{"formula": "polar o-Hf0.5Zr0.5O2 with 12.5% of the cations replaced by Ti", "case": "(111) film, +2% biaxial strain, one Hf14Zr14Ti4O64 SQS, lowest-barrier unconstrained switching path found, 32 f.u.", "xc": "PBEsol", "remark": "not checked against measurements", "ΔE_sw (switching barrier) [meV per formula unit]": 24.8}
{"formula": "polar orthorhombic (Pca21) ZrO2 with La on 6.25% of the cation sites and Nb on 6.25% of the cation sites", "case": "(001) epitaxial film, biaxial strain of 0%, alloy modelled by one Zr28La2Nb2O64 SQS, spatially uniform switching via a tetragonal structure", "xc": "r²SCAN+rVV10", "remark": "not checked against measurements", "ΔE_sw (switching barrier) [meV per formula unit]": 24.0, "E_reversed − E_initial (dopants fixed in place) [meV per formula unit]": -6.1, "P_s = ΔP/2 along the c axis [μC/cm2]": 50.8}
{"formula": "HfO2 (polar orthorhombic, Pca2_1) with Mg on 3.12% of cation sites and O-site vacancies of which 1.56% of O sites are compensating and 1.56% uncompensated", "case": "zero stress, single Hf31MgO62 SQS, lowest-energy unconstrained switching path found, 32 f.u. reversed", "xc": "HSE06 on r²SCAN+rVV10 geometries", "remark": "not checked against measurements; may be too high; a path that begins at a vacancy wasn't tried", "ΔE_sw (switching barrier) [meV per formula unit]": 65.5}
{"formula": "polar orthorhombic (Pca21) Hf0.5Zr0.5O2 with Y on 6.25% of the cation sites and Ta on 6.25% of the cation sites", "case": "biaxially strained (+2%) (001) film, single Hf14Zr14Y2Ta2O64 SQS, coherent polarization reversal by exchange of the polar and nonpolar spacer layers", "xc": "r²SCAN", "remark": "not checked against measurements", "ΔE_sw (switching barrier) [meV per formula unit]": 4.6, "E_reversed − E_initial (dopants fixed in place) [meV per formula unit]": -2.4, "P_s = ΔP/2 along the c axis [μC/cm2]": 41.9}
{"formula": "polar o-Hf0.5Zr0.5O2 with 6.25% of the cations replaced by Sn", "case": "biaxially strained (-2%) (001) film, single Hf15Zr15Sn2O64 SQS, coherent polarization reversal by exchange of the polar and nonpolar spacer layers", "xc": "LDA", "remark": "not checked against measurements", "ΔE_sw (switching barrier) [meV per formula unit]": 57.1, "E_reversed − E_initial (dopants fixed in place) [meV per formula unit]": 0.1, "P_s = ΔP/2 along the c axis [μC/cm2]": 61.1}
{"formula": "polar orthorhombic (Pca21) ZrO2 with Sc on 3.12% of the cation sites and V on 3.12% of the cation sites", "case": "zero stress, single Zr30ScVO64 SQS cell, homogeneous polarization switching with polar and spacer layers interchanged", "xc": "LDA", "remark": "not checked against measurements", "ΔE_sw (switching barrier) [meV per formula unit]": 27.8, "E_reversed − E_initial (dopants fixed in place) [meV per formula unit]": -0.8, "P_s = ΔP/2 along the c axis [μC/cm2]": 52.9}
{"formula": "(Mg, Ge)-codoped w-AlN with Mg on 8.33% and Ge on 8.33% of cation sites", "case": "zero stress, single Al40Mg4Ge4N48 SQS, lowest-energy unconstrained switching path found, 48 f.u. reversed", "xc": "r²SCAN+rVV10", "remark": "not checked against measurements", "ΔE_sw (switching barrier) [meV per formula unit]": 88.4}
{"formula": "polar orthorhombic (Pca21) ZrO2 with Ba on 3.12% of the cation sites and Mo on 3.12% of the cation sites", "case": "zero stress, single Zr30BaMoO64 SQS cell, homogeneous polarization switching with polar and spacer layers interchanged", "xc": "PBEsol", "remark": "not checked against measurements", "ΔE_sw (switching barrier) [meV per formula unit]": 27.9, "E_reversed − E_initial (dopants fixed in place) [meV per formula unit]": 0.7, "P_s = ΔP/2 along the c axis [μC/cm2]": 52.3}
{"formula": "polar o-ZrO2 with 6.25% of the cations replaced by In and 1.56% of the O sites left vacant as compensation", "case": "(111) epitaxial film, biaxial strain of +2%, alloy modelled by one Zr30In2O63 SQS, spatially uniform switching via a tetragonal structure", "xc": "r²SCAN", "remark": "not checked against measurements; probably an upper bound", "ΔE_sw (switching barrier) [meV per formula unit]": 19.8}
{"formula": "polar o-HfO2 with 6.25% of the cations replaced by In and 1.56% of the O sites left vacant as compensation", "case": "(111) film, +2% biaxial strain, one Hf30In2O63 SQS, lowest-barrier unconstrained switching path found, 32 f.u.", "xc": "r²SCAN+rVV10", "remark": "not checked against measurements", "ΔE_sw (switching barrier) [meV per formula unit]": 32.2}
{"formula": "wz-AlN with a cation-site Y concentration of 8.33%", "case": "(0001) film, -1% biaxial strain, one Al44Y4N48 SQS, lowest-barrier unconstrained switching path found, 48 f.u.", "xc": "r²SCAN", "remark": "not checked against measurements", "ΔE_sw (switching barrier) [meV per formula unit]": 69.5}
{"formula": "polar orthorhombic (Pca21) Hf0.75Zr0.25O2 with uncompensated vacancies on 6.25% of the O sites", "case": "stress-free, one quasi-random Hf24Zr8O60 cell, uniform polarization reversal with oxygen crossing the cation planes, through Pbcm", "xc": "r²SCAN", "remark": "not checked against measurements", "ΔE_sw (switching barrier) [meV per formula unit]": 137.4, "E_reversed − E_initial (dopants fixed in place) [meV per formula unit]": 9.6, "P_s = ΔP/2 along the c axis [μC/cm2]": 66.4}
{"formula": "polar orthorhombic (Pca21) HfO2 with Ba on 3.12% of the cation sites and Mo on 3.12% of the cation sites", "case": "stress-free, one quasi-random Hf30BaMoO64 cell, uniform polarization reversal through the tetragonal structure", "xc": "PBEsol", "remark": "not checked against measurements", "ΔE_sw (switching barrier) [meV per formula unit]": 51.4, "E_reversed − E_initial (dopants fixed in place) [meV per formula unit]": -12.4, "P_s = ΔP/2 along the c axis [μC/cm2]": 52.5}
{"formula": "O-substituted wurtzite Al0.75Sc0.25N (anion-site fraction 6.25%) with compensating cation vacancies (cation-site fraction 2.08%)", "case": "(0001) film, -1% biaxial strain, one Al35Sc12N45O3 SQS, lowest-barrier unconstrained switching path found, 48 f.u.", "xc": "r²SCAN", "remark": "not checked against measurements", "ΔE_sw (switching barrier) [meV per formula unit]": 70.3}
{"formula": "wurtzite GaN with Be on 25% of the cation sites and Si on 25% of the cation sites", "case": "stress-free, one quasi-random Ga24Be12Si12N48 cell, lowest unconstrained path found for polarization reversal in 48 formula units", "xc": "LDA", "remark": "not checked against measurements", "ΔE_sw (switching barrier) [meV per formula unit]": 98.4}
{"formula": "polar orthorhombic (Pca21) ZrO2 with La on 12.5% of the cation sites and Mo on 6.25% of the cation sites", "case": "zero stress, single Zr26La4Mo2O64 SQS, lowest-energy unconstrained switching path found, 32 f.u. reversed", "xc": "LDA", "remark": "not checked against measurements; the path passes a structure below both polar states; its saddle is one of uniform reversal", "ΔE_sw (switching barrier) [meV per formula unit]": 2.6}